DFT results

Task: estimate the r2SCAN result for P solute at the Σ = 27 (115)[1-10] symmetrical tilt boundary in face-centred cubic Cu (occupying Cu lattice sites, 3.01 solutes per nm²) (remark: may depend on the cell's size).
Answer: shortest P-Cu distance 2.40 Å, shortest P-P distance 2.53 Å, Bader charge of the P solute -0.43 e and expansion normal to the boundary, relative to the clean one 0.00 Å